MgGeAs2 in I-42d by the study of doping limits (r2SCAN, against HSE06's band edges) → n-type Fermi-level pinning position below the conduction band edge 0.10 eV, p-type doping limit relative to the valence band maximum 0.15 eV, lower of the two doping limits, each measured into the gap from its band edge 0.10 eV
SnSb2Te4 in No. 166 by the study of doping limits (r2SCAN+rVV10, against HSE06's band edges) → n-type Fermi-level pinning position below the conduction band edge 0.422 eV, p-type doping limit relative to the valence band maximum -0.24 eV
CuPt-ordered GaAlAs2 by the study of doping limits (r2SCAN+rVV10, against HSE06's band edges) → n-type Fermi-level pinning position below the conduction band edge -0.258 eV, p-type doping limit relative to the valence band maximum -0.53 eV
ZrSn2S4 in No. 55 by the study of doping limits (r2SCAN+rVV10, against HSE06's band edges) → n-type Fermi-level pinning position below the conduction band edge 0.345 eV, p-type doping limit relative to the valence band maximum 0.10 eV
LiInO2 in No. 141 by the study of doping limits (r2SCAN, against HSE06's band edges) → n-type Fermi-level pinning position below the conduction band edge -0.03 eV, p-type doping limit relative to the valence band maximum 1.29 eV, lower of the two doping limits, each measured into the gap from its band edge -0.03 eV
YInS3 in No. 11 by the study of doping limits (r2SCAN, against HSE06's band edges) → n-type Fermi-level pinning position below the conduction band edge 0.12 eV, p-type doping limit relative to the valence band maximum 1.12 eV
Hg3CdTe4 in P-43m by the study of doping limits (r2SCAN+rVV10, against HSE06's band edges) → n-type Fermi-level pinning position below the conduction band edge -0.52 eV, p-type doping limit relative to the valence band maximum -0.30 eV, lower of the two doping limits, each measured into the gap from its band edge -0.52 eV
Ca2Ga2O2Se3 in No. 164 by the study of doping limits (r2SCAN+rVV10, against HSE06's band edges) → n-type Fermi-level pinning position below the conduction band edge -0.10 eV, p-type doping limit relative to the valence band maximum -0.62 eV
BaSrCaIn6O12 in No. 174 by the study of doping limits (r2SCAN, against HSE06's band edges) → n-type Fermi-level pinning position below the conduction band edge 1.38 eV, p-type doping limit relative to the valence band maximum 1.55 eV
kesterite Ag2ZnGeS4 in No. 82 by the study of doping limits (r2SCAN, against HSE06's band edges) → n-type Fermi-level pinning position below the conduction band edge 0.56 eV, p-type doping limit relative to the valence band maximum 0.22 eV, lower of the two doping limits, each measured into the gap from its band edge 0.22 eV
Bi3SbTe6 in No. 11 by the study of doping limits (r2SCAN+rVV10, against HSE06's band edges) → n-type Fermi-level pinning position below the conduction band edge 0.09 eV
C4O2N10 in P212121 by the study of doping limits (r2SCAN+rVV10, against HSE06's band edges) → n-type Fermi-level pinning position below the conduction band edge 1.62 eV
Cu9SbAs2S12 in I-42m by the study of doping limits (r2SCAN, against HSE06's band edges) → n-type Fermi-level pinning position below the conduction band edge -0.01 eV, p-type doping limit relative to the valence band maximum -1.16 eV, lower of the two doping limits, each measured into the gap from its band edge -1.16 eV
Ag2BeSnS4 in No. 121 by the study of doping limits (r2SCAN+rVV10, against HSE06's band edges) → n-type Fermi-level pinning position below the conduction band edge 0.14 eV, p-type doping limit relative to the valence band maximum -0.03 eV
LiTa3O8 in C2/c by the study of doping limits (r2SCAN, against HSE06's band edges) → n-type Fermi-level pinning position below the conduction band edge 0.01 eV, p-type doping limit relative to the valence band maximum 2.14 eV
PbGeS2 in Pmc21 by the study of doping limits (r2SCAN, against HSE06's band edges) → n-type Fermi-level pinning position below the conduction band edge 0.40 eV
Bi2Se2S in No. 62 by the study of doping limits (r2SCAN+rVV10, against HSE06's band edges) → n-type Fermi-level pinning position below the conduction band edge -0.01 eV, p-type doping limit relative to the valence band maximum 0.24 eV
Cd3ZnS4 in No. 215 by the study of doping limits (r2SCAN, against HSE06's band edges) → n-type Fermi-level pinning position below the conduction band edge -0.71 eV, p-type doping limit relative to the valence band maximum 0.04 eV, higher of the two doping limits, each measured into the gap from its band edge 0.04 eV
CuTaO3 in C2/m by the study of doping limits (r2SCAN, against HSE06's band edges) → n-type Fermi-level pinning position below the conduction band edge 1.48 eV, p-type doping limit relative to the valence band maximum 0.76 eV
AgMg2AlSe4 in No. 121 by the study of doping limits (r2SCAN, against HSE06's band edges) → n-type Fermi-level pinning position below the conduction band edge 0.79 eV, p-type doping limit relative to the valence band maximum 0.70 eV
chalcopyrite ZnSiAs2 by the study of doping limits (r2SCAN+rVV10, against HSE06's band edges) → n-type Fermi-level pinning position below the conduction band edge 0.38 eV, p-type doping limit relative to the valence band maximum -0.40 eV
LiMg2InTe4 in I-42m by the study of doping limits (r2SCAN, against HSE06's band edges) → n-type Fermi-level pinning position below the conduction band edge 0.75 eV, p-type doping limit relative to the valence band maximum 0.85 eV
LaCuOTe in No. 129 by the study of doping limits (r2SCAN, against HSE06's band edges) → n-type Fermi-level pinning position below the conduction band edge 1.80 eV, p-type doping limit relative to the valence band maximum -0.80 eV
Y12Sn5S28 in No. 1 by the study of doping limits (r2SCAN+rVV10, against HSE06's band edges) → n-type Fermi-level pinning position below the conduction band edge 0.61 eV, p-type doping limit relative to the valence band maximum 0.88 eV
Rb2CN2 in No. 12 by the study of doping limits (r2SCAN, against HSE06's band edges) → n-type Fermi-level pinning position below the conduction band edge 0.82 eV, p-type doping limit relative to the valence band maximum 1.31 eV, higher of the two doping limits, each measured into the gap from its band edge 1.31 eV
MgB2O4 in C2/c by the study of doping limits (r2SCAN, against HSE06's band edges) → n-type Fermi-level pinning position below the conduction band edge 3.50 eV, p-type doping limit relative to the valence band maximum 0.86 eV
K2ZnS2 in Ibam by the study of doping limits (r2SCAN, against HSE06's band edges) → n-type Fermi-level pinning position below the conduction band edge 0.68 eV, p-type doping limit relative to the valence band maximum 0.11 eV, higher of the two doping limits, each measured into the gap from its band edge 0.68 eV
Be2Sn2AsP3 in No. 5 by the study of doping limits (r2SCAN, against HSE06's band edges) → n-type Fermi-level pinning position below the conduction band edge 0.11 eV, p-type doping limit relative to the valence band maximum -0.17 eV
Cu2BeSnSe4 in No. 82 by the study of doping limits (r2SCAN+rVV10, against HSE06's band edges) → n-type Fermi-level pinning position below the conduction band edge 0.446 eV, p-type doping limit relative to the valence band maximum 0.00 eV
Rb2CdSnTe4 in I-42m by the study of doping limits (r2SCAN+rVV10, against HSE06's band edges) → n-type Fermi-level pinning position below the conduction band edge -0.31 eV
BaGa2GeSe6 in P1 by the study of doping limits (r2SCAN, against HSE06's band edges) → n-type Fermi-level pinning position below the conduction band edge 1.13 eV, p-type doping limit relative to the valence band maximum 0.88 eV, higher of the two doping limits, each measured into the gap from its band edge 1.13 eV
Bi2GeSe4 in R3m by the study of doping limits (r2SCAN+rVV10, against HSE06's band edges) → n-type Fermi-level pinning position below the conduction band edge 0.363 eV, p-type doping limit relative to the valence band maximum 0.34 eV